Computed values

H-transfer step from adsorbed SiH₂Br to the Mo(110) surface, SiH₂Br* → SiHBr* + H* by rev-vdW-DF2 (remark: not checked against measurements) → reaction energy E_rxn, non-interacting separate adsorbates -0.44 eV
H-transfer step from adsorbed CH₄ to the Ru(101̄5) surface, CH₄* → CH₃* + H* by optB88-vdW//rev-vdW-DF2 (remark: not checked against measurements) → reaction energy E_rxn, non-interacting separate adsorbates -0.44 eV